Relaxed structures from a DFT study of SiH2Cl adsorbed on Co/Si-terminated CoSi(100) precovered with 4.3 PF3 per nm²

They can include metastable forms and reference structures, such as a clean host or a free molecule. Learned potentials proposed many of the starting structures, and made any amorphous part.

A slab (ClCo48F15H2P5Si49), relaxed in rev-vdW-DF2 with the first 48 atoms held:
120
Lattice="12.4992 0 0 -3.1248 9.3744 0 0 0 25" pbc="T T F"
Co 0 2.219 6
Co 6.25 2.219 6
Co 3.125 5.344 6
Co 9.374 5.344 6
Co 0 8.469 6
Co 6.25 8.469 6
Si 0.983 0 6.055
Si 7.232 0 6.055
Si 4.107 3.125 6.055
Si 10.357 3.125 6.055
Si 0.983 6.25 6.055
Si 7.232 6.25 6.055
Si 4.687 0.58 6.874
Si 10.937 0.58 6.874
Co 2.468 1.562 6.929
Co 8.718 1.562 6.929
Si 1.562 3.704 6.874
Si 7.812 3.704 6.874
Co -0.657 4.687 6.929
Co 5.593 4.687 6.929
Si -1.562 6.829 6.874
Si 4.687 6.829 6.874
Co 2.468 7.812 6.929
Co 8.718 7.812 6.929
Co 4.687 2.468 8.21
Co 10.937 2.468 8.21
Co 1.562 5.593 8.21
Co 7.812 5.593 8.21
Co -1.562 8.718 8.21
Co 4.687 8.718 8.21
Si 0.58 1.562 8.264
Si 6.829 1.562 8.264
Si 3.704 4.687 8.264
Si 9.954 4.687 8.264
Si 0.58 7.812 8.264
Si 6.829 7.812 8.264
Co 5.344 0 9.139
Co 11.594 0 9.139
Si 3.125 0.983 9.084
Si 9.374 0.983 9.084
Co 2.219 3.125 9.139
Co 8.469 3.125 9.139
Si 0 4.107 9.084
Si 6.25 4.107 9.084
Co -0.906 6.25 9.139
Co 5.344 6.25 9.139
Si 3.125 7.232 9.084
Si 9.374 7.232 9.084
Co 0.017 2.22 10.419
Co 6.257 2.217 10.419
Co 3.141 5.346 10.414
Co 9.383 5.349 10.427
Co 0.014 8.473 10.423
Co 6.265 8.474 10.417
Si 0.985 0.009 10.492
Si 7.238 0.002 10.491
Si 4.107 3.128 10.492
Si 10.361 3.128 10.492
Si 0.993 6.253 10.495
Si 7.228 6.254 10.496
Si 4.706 0.566 11.298
Si 10.954 0.559 11.303
Co 2.461 1.562 11.35
Co 8.712 1.569 11.341
Si 1.583 3.689 11.301
Si 7.812 3.691 11.305
Co -0.66 4.693 11.336
Co 5.597 4.663 11.32
Si -1.543 6.821 11.289
Si 4.701 6.807 11.292
Co 8.71 7.81 11.347
Co 2.466 7.812 11.353
Co 4.727 2.445 12.6
Co 10.984 2.432 12.598
Co 1.618 5.559 12.604
Co 7.841 5.572 12.605
Co -1.523 8.693 12.598
Co 4.735 8.699 12.591
Si 0.59 1.482 12.903
Si 6.848 1.517 12.868
Si 3.733 4.609 12.919
Si 9.973 4.625 12.852
Si 0.607 7.748 12.868
Si 6.839 7.735 12.911
Si 3.212 0.876 13.431
Si 9.439 0.891 13.431
Si 0.065 4.017 13.413
Si 9.463 7.116 13.416
Si 6.317 4.044 13.485
Co 5.337 6.12 13.478
Si 3.233 7.133 13.453
Co 2.218 2.979 13.568
Co 8.496 3.016 13.556
Co -0.882 6.138 13.555
Co 8.469 9.217 13.576
Co 2.252 9.26 13.561
P 5.693 0.256 15.576
P 2.169 3.09 15.636
P 8.905 3.336 15.565
P -0.54 6.462 15.573
P 8.53 9.163 15.646
Si 5.188 6.438 15.715
F 5.478 1.735 16.083
F 10.384 3.072 16.057
F 8.769 4.807 16.109
F 0.936 6.292 16.108
F -0.808 7.916 16.132
F 7.143 0.048 16.166
H 3.814 6.724 16.249
H 6.042 7.58 16.155
F 0.761 3.257 16.344
F 0.304 0.551 16.409
F 2.888 4.279 16.368
F 8.688 7.775 16.392
F 10.443 0.337 16.498
F 2.718 1.918 16.538
F 8.167 2.584 16.729
F -1.258 5.669 16.723
F 1.765 8.903 16.715
Cl 5.82 4.833 16.916

A slab (ClCo48F15H2P5Si49), relaxed in rev-vdW-DF2 with the first 48 atoms held:
120
Lattice="12.4992 0 0 -3.1248 9.3744 0 0 0 25" pbc="T T F"
Co 0 2.219 6
Co 6.25 2.219 6
Co 3.125 5.344 6
Co 9.374 5.344 6
Co 0 8.469 6
Co 6.25 8.469 6
Si 0.983 0 6.055
Si 7.232 0 6.055
Si 4.107 3.125 6.055
Si 10.357 3.125 6.055
Si 0.983 6.25 6.055
Si 7.232 6.25 6.055
Si 4.687 0.58 6.874
Si 10.937 0.58 6.874
Co 2.468 1.562 6.929
Co 8.718 1.562 6.929
Si 1.562 3.704 6.874
Si 7.812 3.704 6.874
Co -0.657 4.687 6.929
Co 5.593 4.687 6.929
Si -1.562 6.829 6.874
Si 4.687 6.829 6.874
Co 2.468 7.812 6.929
Co 8.718 7.812 6.929
Co 4.687 2.468 8.21
Co 10.937 2.468 8.21
Co 1.562 5.593 8.21
Co 7.812 5.593 8.21
Co -1.562 8.718 8.21
Co 4.687 8.718 8.21
Si 0.58 1.562 8.264
Si 6.829 1.562 8.264
Si 3.704 4.687 8.264
Si 9.954 4.687 8.264
Si 0.58 7.812 8.264
Si 6.829 7.812 8.264
Co 5.344 0 9.139
Co 11.594 0 9.139
Si 3.125 0.983 9.084
Si 9.374 0.983 9.084
Co 2.219 3.125 9.139
Co 8.469 3.125 9.139
Si 0 4.107 9.084
Si 6.25 4.107 9.084
Co -0.906 6.25 9.139
Co 5.344 6.25 9.139
Si 3.125 7.232 9.084
Si 9.374 7.232 9.084
Co 0.015 2.217 10.416
Co 6.259 2.22 10.426
Co 3.137 5.345 10.422
Co 9.387 5.348 10.415
Co 0.016 8.48 10.42
Co 6.268 8.47 10.418
Si 0.986 0.012 10.491
Si 7.237 0.003 10.491
Si 4.105 3.126 10.5
Si 10.363 3.122 10.485
Si 0.985 6.255 10.495
Si 7.236 6.258 10.492
Si 4.701 0.565 11.308
Si 10.959 0.555 11.304
Co 8.714 1.568 11.337
Si 1.568 3.68 11.311
Si 7.83 3.697 11.287
Co -0.655 4.675 11.312
Co 5.585 4.682 11.343
Si -1.546 6.82 11.286
Si 4.706 6.807 11.299
Co 2.463 7.813 11.347
Co 2.462 1.564 11.365
Co 8.712 7.807 11.358
Co 4.722 2.437 12.616
Co 10.986 2.432 12.594
Co 1.6 5.559 12.599
Co 7.854 5.568 12.593
Co -1.524 8.708 12.578
Co 4.74 8.68 12.591
Si 0.592 1.49 12.917
Si 6.855 1.499 12.861
Si 3.714 4.604 12.885
Si 9.985 4.636 12.851
Si 6.845 7.73 12.9
Si 0.601 7.759 12.899
Si 9.441 0.894 13.418
Si 6.341 3.994 13.413
Si 0.036 4.052 13.445
Si 3.2 7.127 13.427
Si 3.209 0.869 13.484
Co 8.503 3.023 13.547
Co -0.888 6.152 13.476
Si 9.498 7.127 13.454
Co 2.212 2.987 13.585
Co 5.347 6.096 13.567
Co 2.27 9.25 13.56
Co 8.472 9.222 13.578
P 5.83 0.127 15.578
P 2.164 3.294 15.635
P 8.837 3.385 15.561
P 5.489 6.088 15.632
Si -0.521 6.59 15.664
P 8.446 9.331 15.653
F 7.364 0.137 15.969
F 10.284 3.145 16.149
F 8.655 4.869 16.076
H 0.864 6.302 16.138
F 2.894 4.572 16.209
Cl -0.686 8.662 16.161
F 5.422 1.486 16.268
F 0.774 3.562 16.347
F 6.704 6.814 16.322
F 10.174 0.23 16.355
F -0.125 1.096 16.386
F 5.627 4.713 16.408
F 4.36 6.727 16.526
H -1.48 5.97 16.629
F 8.891 8.131 16.568
F 2.729 2.258 16.674
F 8.021 2.679 16.705
F 2.243 8.525 16.716

A slab (ClCo48F15H2P5Si49), relaxed in rev-vdW-DF2 with the first 48 atoms held:
120
Lattice="12.4992 0 0 -3.1248 9.3744 0 0 0 25" pbc="T T F"
Co 0 2.219 6
Co 6.25 2.219 6
Co 3.125 5.344 6
Co 9.374 5.344 6
Co 0 8.469 6
Co 6.25 8.469 6
Si 0.983 0 6.055
Si 7.232 0 6.055
Si 4.107 3.125 6.055
Si 10.357 3.125 6.055
Si 0.983 6.25 6.055
Si 7.232 6.25 6.055
Si 4.687 0.58 6.874
Si 10.937 0.58 6.874
Co 2.468 1.562 6.929
Co 8.718 1.562 6.929
Si 1.562 3.704 6.874
Si 7.812 3.704 6.874
Co -0.657 4.687 6.929
Co 5.593 4.687 6.929
Si -1.562 6.829 6.874
Si 4.687 6.829 6.874
Co 2.468 7.812 6.929
Co 8.718 7.812 6.929
Co 4.687 2.468 8.21
Co 10.937 2.468 8.21
Co 1.562 5.593 8.21
Co 7.812 5.593 8.21
Co -1.562 8.718 8.21
Co 4.687 8.718 8.21
Si 0.58 1.562 8.264
Si 6.829 1.562 8.264
Si 3.704 4.687 8.264
Si 9.954 4.687 8.264
Si 0.58 7.812 8.264
Si 6.829 7.812 8.264
Co 5.344 0 9.139
Co 11.594 0 9.139
Si 3.125 0.983 9.084
Si 9.374 0.983 9.084
Co 2.219 3.125 9.139
Co 8.469 3.125 9.139
Si 0 4.107 9.084
Si 6.25 4.107 9.084
Co -0.906 6.25 9.139
Co 5.344 6.25 9.139
Si 3.125 7.232 9.084
Si 9.374 7.232 9.084
Co 0.008 2.222 10.421
Co 6.265 2.213 10.418
Co 3.136 5.349 10.421
Co 9.391 5.341 10.415
Co 0.023 8.468 10.418
Co 6.261 8.491 10.424
Si 0.989 0.008 10.485
Si 7.238 0.015 10.508
Si 4.114 3.124 10.488
Si 10.352 3.109 10.507
Si 0.989 6.255 10.49
Si 7.236 6.271 10.469
Si 4.708 0.553 11.306
Si 10.943 0.563 11.325
Co 2.461 1.561 11.339
Si 1.581 3.691 11.291
Si 7.807 3.7 11.275
Co -0.655 4.679 11.34
Co 5.576 4.7 11.328
Si -1.534 6.808 11.288
Si 4.708 6.827 11.291
Co 8.719 7.824 11.32
Co 8.714 1.552 11.419
Co 2.466 7.807 11.352
Co 4.724 2.428 12.591
Co 10.955 2.416 12.621
Co 1.59 5.562 12.602
Co 7.839 5.616 12.552
Co -1.498 8.673 12.579
Co 4.73 8.686 12.61
Si 9.959 4.634 12.794
Si 0.6 1.497 12.872
Si 6.834 1.492 12.902
Si 3.728 4.619 12.863
Si 0.583 7.708 12.898
Si 6.851 7.775 12.88
Si 3.197 0.887 13.429
Si 0.077 3.966 13.418
Si 6.309 4.029 13.412
Si 3.229 7.105 13.415
Si 9.448 7.121 13.386
Co 2.25 3.006 13.545
Co 8.422 3.138 13.461
Si 9.458 0.843 13.643
Co -0.935 6.062 13.595
Co 5.376 6.128 13.56
Co 2.209 9.196 13.588
Co 8.557 9.229 13.555
H 8.577 3.781 14.852
Si 8.86 2.221 15.479
P 2.545 3.338 15.567
P -1.196 5.798 15.644
P 5.727 6.348 15.591
P 2.151 8.873 15.632
P 9.065 9.272 15.564
F -1.886 9.31 15.901
F 2.27 4.791 16.116
F 9.84 5.407 16.119
F 1.469 7.533 16.127
F 6.005 7.802 16.146
F 4.001 3.167 16.153
F 6.98 5.64 16.241
H 10.032 2.568 16.313
F -0.448 4.63 16.414
F 11.77 1.076 16.524
F 8.693 8.083 16.536
F 3.474 8.686 16.467
F 4.506 0.467 16.61
F 1.768 2.545 16.683
F 4.666 5.923 16.672
F -0.967 6.922 16.719
Cl 7.268 2.158 16.803

A slab (ClCo48F15H2P5Si49), relaxed in rev-vdW-DF2 with the first 48 atoms held:
120
Lattice="12.4992 0 0 -3.1248 9.3744 0 0 0 25" pbc="T T F"
Co 0 2.219 6
Co 6.25 2.219 6
Co 3.125 5.344 6
Co 9.374 5.344 6
Co 0 8.469 6
Co 6.25 8.469 6
Si 0.983 0 6.055
Si 7.232 0 6.055
Si 4.107 3.125 6.055
Si 10.357 3.125 6.055
Si 0.983 6.25 6.055
Si 7.232 6.25 6.055
Si 4.687 0.58 6.874
Si 10.937 0.58 6.874
Co 2.468 1.562 6.929
Co 8.718 1.562 6.929
Si 1.562 3.704 6.874
Si 7.812 3.704 6.874
Co -0.657 4.687 6.929
Co 5.593 4.687 6.929
Si -1.562 6.829 6.874
Si 4.687 6.829 6.874
Co 2.468 7.812 6.929
Co 8.718 7.812 6.929
Co 4.687 2.468 8.21
Co 10.937 2.468 8.21
Co 1.562 5.593 8.21
Co 7.812 5.593 8.21
Co -1.562 8.718 8.21
Co 4.687 8.718 8.21
Si 0.58 1.562 8.264
Si 6.829 1.562 8.264
Si 3.704 4.687 8.264
Si 9.954 4.687 8.264
Si 0.58 7.812 8.264
Si 6.829 7.812 8.264
Co 5.344 0 9.139
Co 11.594 0 9.139
Si 3.125 0.983 9.084
Si 9.374 0.983 9.084
Co 2.219 3.125 9.139
Co 8.469 3.125 9.139
Si 0 4.107 9.084
Si 6.25 4.107 9.084
Co -0.906 6.25 9.139
Co 5.344 6.25 9.139
Si 3.125 7.232 9.084
Si 9.374 7.232 9.084
Co 0.008 2.214 10.418
Co 6.265 2.221 10.42
Co 9.387 5.347 10.415
Co 3.136 5.352 10.425
Co 0.016 8.475 10.417
Co 6.264 8.471 10.424
Si 7.234 0.007 10.492
Si 4.113 3.13 10.493
Si 10.356 3.128 10.487
Si 0.979 6.258 10.494
Si 7.242 6.252 10.5
Si -2.136 9.372 10.493
Si 4.703 0.563 11.303
Si 10.96 0.562 11.294
Co 2.462 1.572 11.338
Co 8.71 1.56 11.344
Si 1.565 3.694 11.296
Si 7.83 3.688 11.305
Co -0.653 4.663 11.309
Co 5.589 4.692 11.345
Si -1.55 6.806 11.296
Si 4.706 6.819 11.295
Co 2.458 7.813 11.352
Co 8.72 7.806 11.363
Co 4.733 2.435 12.603
Co 10.975 2.448 12.589
Co 1.598 5.572 12.595
Co 7.868 5.557 12.611
Co -1.512 8.697 12.598
Co 4.724 8.693 12.598
Si 0.598 1.513 12.856
Si 6.84 1.482 12.903
Si 3.725 4.627 12.861
Si 9.976 4.617 12.918
Si 0.586 7.736 12.914
Si 6.86 7.742 12.871
Si 3.18 0.901 13.424
Si 9.467 0.867 13.411
Si 6.32 4.018 13.434
Si 3.21 7.124 13.429
Si 0.063 4.034 13.451
Co -0.895 6.101 13.479
Si 9.499 7.136 13.488
Co 2.233 3.025 13.558
Co 8.475 2.97 13.566
Co 5.367 6.141 13.561
Co 2.214 9.224 13.577
Co 8.502 9.261 13.554
P 11.938 0.295 15.565
P 8.552 2.934 15.638
P 2.562 3.377 15.574
P 5.696 6.487 15.579
P 2.152 9.293 15.646
Si -0.633 6.005 15.729
F 11.644 1.777 16.036
F 0.898 0.191 16.139
F 2.416 4.868 16.081
F 7.155 6.288 16.137
F 5.46 7.954 16.114
F 4.004 3.094 16.154
H 0.464 6.906 16.187
H -0.327 4.666 16.328
F 3.874 0.094 16.361
F 6.025 1.078 16.406
F 8.705 1.547 16.387
F 9.704 3.686 16.394
F 7.34 3.494 16.48
F 2.686 8.096 16.528
F 1.74 2.695 16.726
F 4.931 5.722 16.719
F 8.039 8.945 16.723
Cl 10.197 6.618 16.851

A slab (ClCo48F15H2P5Si49), relaxed in rev-vdW-DF2 with the first 48 atoms held:
120
Lattice="12.4992 0 0 -3.1248 9.3744 0 0 0 25" pbc="T T F"
Co 0 2.219 6
Co 6.25 2.219 6
Co 3.125 5.344 6
Co 9.374 5.344 6
Co 0 8.469 6
Co 6.25 8.469 6
Si 0.983 0 6.055
Si 7.232 0 6.055
Si 4.107 3.125 6.055
Si 10.357 3.125 6.055
Si 0.983 6.25 6.055
Si 7.232 6.25 6.055
Si 4.687 0.58 6.874
Si 10.937 0.58 6.874
Co 2.468 1.562 6.929
Co 8.718 1.562 6.929
Si 1.562 3.704 6.874
Si 7.812 3.704 6.874
Co -0.657 4.687 6.929
Co 5.593 4.687 6.929
Si -1.562 6.829 6.874
Si 4.687 6.829 6.874
Co 2.468 7.812 6.929
Co 8.718 7.812 6.929
Co 4.687 2.468 8.21
Co 10.937 2.468 8.21
Co 1.562 5.593 8.21
Co 7.812 5.593 8.21
Co -1.562 8.718 8.21
Co 4.687 8.718 8.21
Si 0.58 1.562 8.264
Si 6.829 1.562 8.264
Si 3.704 4.687 8.264
Si 9.954 4.687 8.264
Si 0.58 7.812 8.264
Si 6.829 7.812 8.264
Co 5.344 0 9.139
Co 11.594 0 9.139
Si 3.125 0.983 9.084
Si 9.374 0.983 9.084
Co 2.219 3.125 9.139
Co 8.469 3.125 9.139
Si 0 4.107 9.084
Si 6.25 4.107 9.084
Co -0.906 6.25 9.139
Co 5.344 6.25 9.139
Si 3.125 7.232 9.084
Si 9.374 7.232 9.084
Co 0.011 2.217 10.415
Co 6.265 2.222 10.424
Co 3.139 5.347 10.417
Co 9.387 5.341 10.423
Co 0.018 8.472 10.419
Co 6.264 8.481 10.421
Si 0.984 0.008 10.487
Si 7.244 0.013 10.502
Si 4.109 3.134 10.487
Si 10.358 3.114 10.498
Si 0.994 6.253 10.49
Si 7.231 6.266 10.478
Si 10.945 0.549 11.325
Si 4.705 0.571 11.287
Co 2.455 1.557 11.339
Si 1.581 3.68 11.298
Si 7.816 3.705 11.288
Co -0.65 4.686 11.329
Co 5.575 4.696 11.341
Si -1.532 6.819 11.277
Si 4.701 6.819 11.3
Co 2.465 7.819 11.342
Co 8.718 7.814 11.33
Co 8.715 1.562 11.407
Co 4.713 2.446 12.588
Co 10.964 2.412 12.598
Co 1.604 5.55 12.6
Co 7.833 5.612 12.573
Co -1.51 8.684 12.588
Co 4.732 8.684 12.61
Si 9.974 4.635 12.81
Si 0.583 1.474 12.902
Si 6.84 1.521 12.854
Si 3.711 4.604 12.905
Si 0.606 7.733 12.879
Si 6.834 7.749 12.901
Si 3.209 0.864 13.406
Si 0.058 3.978 13.412
Si 6.317 4.025 13.425
Si 3.187 7.137 13.422
Si 9.477 7.097 13.388
Co 8.445 3.137 13.51
Co -0.879 6.111 13.537
Co 2.235 9.258 13.543
Si 9.446 0.853 13.589
Co 2.221 2.959 13.566
Co 5.335 6.108 13.57
Co 8.518 9.182 13.576
H 8.613 3.801 14.915
Si 9.342 2.364 15.446
P 5.637 0.144 15.571
P 2.261 2.94 15.634
P -0.616 6.235 15.58
P 5.376 6.196 15.635
P 8.717 9.026 15.634
H 10.744 2.712 15.789
F 5.523 1.61 16.147
F 0.806 5.917 16.194
F 3.922 9.158 16.181
F 0.58 0.337 16.328
F 6.201 7.338 16.346
F -0.825 7.62 16.299
F 8.901 7.587 16.287
F 2.81 1.683 16.422
F 0.908 3.105 16.44
F 3.102 4.017 16.419
F 4.034 6.419 16.437
F 5.938 4.986 16.484
F -1.483 5.351 16.561
F 10.758 0.166 16.667
F 1.63 8.79 16.65
Cl 8.371 2.296 17.267
